Computed values

DFT-r2SCAN run on Ho4Ni13C4 in Cmmm finished: permittivity at 633 nm (ε1) = -0.97, permittivity at 633 nm (ε2) = 20
DFT-r2SCAN run on tetragonal Au₂CdLi₂Mg₃ in P4̄m2 finished: permittivity at 633 nm (ε1) = -13, permittivity at 633 nm (ε2) = 3.7
DFT-r2SCAN run on Ac2Ni2In in Cmmm finished: permittivity at 633 nm (ε1) = -4.0, permittivity at 633 nm (ε2) = 21
DFT-r2SCAN run on monoclinic AgAu₄Sc in C2/m finished: permittivity at 633 nm (ε1) = -3.4, permittivity at 633 nm (ε2) = 13
DFT-r2SCAN run on tetragonal CoRhW₂ in P4/mmm finished: permittivity at 633 nm (ε1) = 2.0, permittivity at 633 nm (ε2) = 36
DFT-r2SCAN run on Sr3Ag2Au4 in C2/m finished: permittivity at 633 nm (ε1) = -3.0, permittivity at 633 nm (ε2) = 13
DFT-r2SCAN run on tetragonal InPt₄Sn₃Y₂ in P4̄m2 finished: permittivity at 633 nm (ε1) = -2.1, permittivity at 633 nm (ε2) = 11
DFT-r2SCAN run on tetragonal CuIn₂NiRh₄ in P4/mmm finished: permittivity at 633 nm (ε1) = -5.0, permittivity at 633 nm (ε2) = 22
DFT-r2SCAN run on orthorhombic Ga₂Y₃Zn₃ in Cmcm finished: permittivity at 633 nm (ε1) = -3.9, permittivity at 633 nm (ε2) = 17
DFT-r2SCAN run on cubic AgAuMgTi in F4̄3m finished: permittivity at 633 nm (ε1) = -0.59, permittivity at 633 nm (ε2) = 14
DFT-r2SCAN run on Zr2VPd in P4/mmm finished: permittivity at 633 nm (ε1) = -0.01, permittivity at 633 nm (ε2) = 24
DFT-r2SCAN run on monoclinic Ga₂Ru₃Sc₂ in C2/m finished: permittivity at 633 nm (ε1) = 1.1, permittivity at 633 nm (ε2) = 26
DFT-r2SCAN run on tetragonal AuRu₂Y₃ in P4/mmm finished: permittivity at 633 nm (ε1) = -1.3, permittivity at 633 nm (ε2) = 13
DFT-r2SCAN run on orthorhombic Ga₃MgSn in Pmmn finished: permittivity at 633 nm (ε1) = -31, permittivity at 633 nm (ε2) = 33
r2SCAN+rVV10 run on tetragonal CaSbZr in P4/nmm finished: permittivity at 633 nm (ε1) = 3.0, permittivity at 633 nm (ε2) = 8.8
DFT-r2SCAN run on tetragonal AuIn₃La₄ in P4/mmm finished: permittivity at 633 nm (ε1) = -5.4, permittivity at 633 nm (ε2) = 25
DFT-r2SCAN run on monoclinic Ag₂Zn in C2/m finished: permittivity at 633 nm (ε1) = -19, permittivity at 633 nm (ε2) = 5.6
DFT-r2SCAN run on beta-pyrochlore KO₆Os₂ finished: permittivity at 633 nm (ε1) = -3.4, permittivity at 633 nm (ε2) = 3.6
DFT-r2SCAN run on tetragonal ordered Ba₀.₅Sr₀.₅Au in P4/mmm finished: permittivity at 633 nm (ε1) = -3.1, permittivity at 633 nm (ε2) = 5.7
DFT-r2SCAN run on tetragonal Ge₂NbTi₂ in P4/mbm finished: permittivity at 633 nm (ε1) = 5.0, permittivity at 633 nm (ε2) = 19
DFT-r2SCAN run on BaRuZnP in P4/nmm finished: permittivity at 633 nm (ε1) = -2.5, permittivity at 633 nm (ε2) = 14
DFT-r2SCAN run on rhombohedral BBa₂GaPd₆ in R3̄m finished: permittivity at 633 nm (ε1) = 4.1, permittivity at 633 nm (ε2) = 20
DFT-r2SCAN run on Hf6Ru5Rh in Immm finished: permittivity at 633 nm (ε1) = 3.2, permittivity at 633 nm (ε2) = 19
DFT-r2SCAN run on tetragonal P₂PdRhSr in I4̄m2 finished: permittivity at 633 nm (ε1) = -0.90, permittivity at 633 nm (ε2) = 12
DFT-r2SCAN run on orthorhombic GeSi₂Y₂ in Immm finished: permittivity at 633 nm (ε1) = -0.29, permittivity at 633 nm (ε2) = 22
DFT-r2SCAN run on Gd2Co2Br in P-6m2 finished: permittivity at 633 nm (ε1) = 8.6, permittivity at 633 nm (ε2) = 13
DFT-r2SCAN run on tetragonal PtRhW₂ in P4/mmm finished: permittivity at 633 nm (ε1) = 1.5, permittivity at 633 nm (ε2) = 37
DFT-r2SCAN run on orthorhombic PZr₂ in Pnma finished: permittivity at 633 nm (ε1) = 0.98, permittivity at 633 nm (ε2) = 20
DFT-r2SCAN run on Li4BaAg2 in P42/mnm finished: permittivity at 633 nm (ε1) = -11, permittivity at 633 nm (ε2) = 5.3
DFT-r2SCAN run on rhombohedral CSSc₂ in R3̄m finished: permittivity at 633 nm (ε1) = 13, permittivity at 633 nm (ε2) = 9.5
DFT-r2SCAN run on tetragonal AuCuTi in I4mm finished: permittivity at 633 nm (ε1) = 4.0, permittivity at 633 nm (ε2) = 20
DFT-r2SCAN run on hexagonal Au₂GaGeLi₂ in P6̄m2 finished: permittivity at 633 nm (ε1) = -9.6, permittivity at 633 nm (ε2) = 18